{"compound": "tetragonal TiMn2Al", "space_group": "P4/mmm, no. 123", "system": "point defect V_Ti (q = 0), 32-site supercell", "method": "r2SCAN", "remark": "doubtful", "average DOS within approximately ±0.4 eV of the Fermi level [states/eV per atom]": 0.629, "spin polarization P close to the Fermi level [%]": -35.07, "M_tot per cell [Bohr magnetons]": 31.23, "largest on-site spin moment [Bohr magnetons]": 3.024}